Calculated properties

[LDA] Hf2Ta3 intermetallic (C2/m): atomic volume = 18.5 A^3/atom
[PW91] AuAg3 intermetallic (P6_3/mmc), (0001) slab, 9.6 Å film (remark: doubtful): D(E) averaged from about 0.2 eV below to about 0.2 eV above EF = 0.205 states/eV per atom